{"compound": "unsupported 8-cation-layer Hf₀.₅Zr₀.₅O₂ (011) slab cleaved from the monoclinic P21/c phase", "system": "ordering: alternating Hf/Zr planes, surface substitution: O → NH, 1 per face per cell, cell area: 38 Å²", "method": "HSE06 on r2SCAN+rVV10 geometries", "remark": "not checked against measurements; sensitive to the arrangement of H; the k-mesh can miss a band edge", "electron affinity from the bulk band edge for the surface with the higher vacuum level [eV]": 1.68, "E_ea relative to the bulk conduction-band edge (face with the lower vacuum energy) [eV]": 1.63}